formula & space group & method & magnetic moment [μB per atom] \\
\hline
BaMnP$_{2}$O$_{7}$ & P2$_{1}$/c & r²SCAN+U & 0.0 \\